According to GGA-PBEsol, B2 RhAl has an electron-phonon resistivity at room temperature along the direction of highest conductivity of 4.41 μΩ cm, a ratio of the largest to the smallest principal resistivity of 1.00 and a square-wire resistivity ρ (w = 8 nm, T = 300 K) of 35.2 μΩ cm.